{"formula": "h-BN", "sg": "P63/mmc", "case": "C on B's site next to O on N's site, at the measured lattice, charge 0, atom: B with 1 O at 1.39 Å and 2 N at 1.44 to 1.46 Å, 1.4 Å from the defect", "xc": "PBEsol ΔSCF on r2SCAN geometries", "remark": "such values missed their lab check, which had only other elements", "B 1s binding energy shift with respect to the pristine bulk [eV]": 0.83}